HSE06 run on V in Im-3m, substitutional Sc atom (Sc_V), site fraction 1/32 finished: density of states within about 0.4 eV of the Fermi energy = 1.059 states/eV per atom
PBEsol run on S8SnTaW2, two-dimensional crystal finished: density of states within about 0.4 eV of the Fermi energy = 0.298 states/eV per atom
HISS run on RhAuCu14 in Amm2, neutral Cu vacancy (site 7 of 7), 48-atom cell finished: density of states within about 0.4 eV of the Fermi energy = 0.246 states/eV per atom
r2SCAN run on Hf8CN7 in P2/m, neutral N interstitial, 32-atom cell finished: density of states within about 0.4 eV of the Fermi energy = 0.209 states/eV per atom
vdW-DF3-opt2 run on Ag3AuSc2 in P4mm, In at the Au position (InAu), site fraction 1/4 finished: density of states within about 0.4 eV of the Fermi energy = 0.363 states/eV per atom
r²SCAN+rVV10 run on Mo2WPt6Cu3 in Cmmm finished: density of states within about 0.4 eV of the Fermi energy = 0.524 states/eV per atom
rVV10 run on S7Ta2TeW2 in P1, Sc at the Ta position (ScTa) (4-fold site), site fraction 1/4 (remark: doubtful: it relaxed to a cell whose proportions differ from the given one's by over 8%) finished: density of states within about 0.4 eV of the Fermi energy = 0.479 states/eV per atom
HSEsol run on SV in P-6m2, neutral B interstitial defect (B_i), 36-site supercell finished: density of states within about 0.4 eV of the Fermi energy = 0.496 states/eV per atom
HSE06 run on Al3Ca2Pt4Si in P-4m2, neutral Al-on-Pt antisite defect (AlPt) (site 1 of 3), 30-site supercell finished: density of states within about 0.4 eV of the Fermi energy = 0.379 states/eV per atom
LDA run on ScCo4Al8 in I4/mmm finished: density of states within about 0.4 eV of the Fermi energy = 0.709 states/eV per atom
r²SCAN+rVV10 run on Cr2Ni13 in P-1, neutral Ni monovacancy (VNi) (site 7 of 7), 30-site supercell finished: density of states within about 0.4 eV of the Fermi energy = 1.216 states/eV per atom, spin polarization ratio near the Fermi energy = -18.24 %, M_tot per cell = 23.34 μ_B, largest on-site spin moment = 2.486 μ_B
N12 run on RuZr4 in I4/m, neutral Ru monovacancy (VRu), 25-site supercell finished: density of states within about 0.4 eV of the Fermi energy = 1.154 states/eV per atom
HSE06 run on Ni3Si3Y in I4/mmm finished: density of states within about 0.4 eV of the Fermi energy = 0.274 states/eV per atom
TASK run on Ba2SrAg in R3m, neutral H interstitial, 28-atom cell finished: density of states within about 0.4 eV of the Fermi energy = 0.896 states/eV per atom
HLE17 run on Cr4IrMo in F-43m, neutral Mo monovacancy (VMo), 24-site supercell finished: density of states within about 0.4 eV of the Fermi energy = 1.182 states/eV per atom
MS-B86bl run on AgCu4Sn in F-43m, In at the Sn position (InSn), site fraction 1/4 finished: density of states within about 0.4 eV of the Fermi energy = 0.368 states/eV per atom